Computed values

Q: What does LDA give for tetragonal LaScO2Te (I4mm)?
A: The hole mass (harmonic mean over directions) is 0.453 m_e.